Calculated properties

| Crystal | Case | Functional | Remark | Result |
|---|---|---|---|---|
| amorphous InGaZnO4 with a low mass density of 4.75 g cm⁻³ | O atom (neighbours Ga at 1.82 Å (which has 4 O), In at 2.19 Å (5 O), In at 2.22 Å (5 O)), pristine, quenched model 4 | r²SCAN | not checked against measurements; a learned potential made the glass | initial-state O 1s binding-energy shift (relative to its element's mean in the defect-free film) -0.42 eV |
| α-cristobalite SiO2(101) with 4.9 F per nm² | etch step (*O)SiF3 + HCl(g) → *OH + SiClF3(g) (HCl breaking the last Si-O back bond; once the site has reacted with 2 HF), 1.63 nm² cell | r²SCAN+rVV10 | charges from the smooth valence density | Bader charge of the reacting Si atom at the transition state 3.23 e; Bader charge of the reacting O atom at the transition state -1.57 e; Bader charge of the reacting Cl atom at the transition state -0.75 e; Bader charge of the reacting H atom at the transition state 0.69 e |
| MoO2Cl2* → MoO2Cl* + Cl* on Mo(110) already carrying 10.7 × 10¹⁴ H adatoms/cm² | supercell area of 1.12 nm² | RPBE//rev-vdW-DF2 | - | energy of the transition state relative to the gas-phase reactant -1.54 eV; energy of the transition state less that on the clean surface, both relative to the gas 0.85 eV |